r²SCAN predicts that an O atom (bonded to 2 In and 1 Zn; 3.93 Å from the defect) at an O vacancy holding one H (charge +1; as H on metal; the missing O was bonded to 1 In, 1 Ga and 1 Zn; nearest metals Zn at 1.9 Å, In at 2.1 Å, Ga at 2.7 Å, Zn at 3.4 Å and Zn at 3.4 Å) in low-density non-crystalline InGaZnO4 (mass density 5.53 g/cm³) (remark: not checked against measurements; a learned potential made the glass; includes a lasting rearrangement of the glass; without the cell's charged background, about 0.2 eV higher per unit of positive charge; with the core hole its sign may differ) has an initial-state oxygen 1s core-electron binding energy minus its mean value in the film without defects of -0.71 eV and an O 1s binding energy shift in the initial-state approximation, relative to the same atom without the defect of -0.12 eV.